Q: What does r²SCAN+rVV10 give for a Cl atom (bonded to Al of the surface) of reacted SiMe3Cl (split into C3H9Si (on O) and Cl (on Al)) on hydroxylated (0001)-oriented α-Al2O3 slab with 5.1 singly coordinated and 5.1 bridging OH groups per nm² (coverage 0.73 per nm²) (remark: other products may be lower)?
A: The d(Cl–Al_surf) is 2.13 Å and the Δz above the uppermost heavy atom of the adsorbate-free surface is 0.4 Å.

Task: estimate the r²SCAN+rVV10 result for a Cl atom (in AlCl; bonded to Al; accepting an H bond from O) of the adsorbed product of the step O-H* + O-AlCl2* → (O)2AlCl* + HCl (earlier: AlCl3 monomer binds at O-H and loses Cl as HCl) on a-InGaZnO4 (6.9 OH/nm²) (coverage 0.86 per nm²) (remark: one small patch, and a learned potential made the glass; the surface is metastable, as it has a lower form; the product may have lower forms).
Answer: d(Cl–Al) 2.16 Å, acceptor···H separation in the H bond accepted from O–H 2.31 Å and Δz above the uppermost heavy atom of the adsorbate-free surface 0.9 Å